formula  symmetry  method  largest atomic magnetic moment [μ_B]  J_s [T]  energy of the lowest non-ferromagnetic order relative to the ferromagnetic state [meV per magnetic atom]
monoclinic CaCuP4O12  C2/c  r²SCAN  0.75  0.00  -4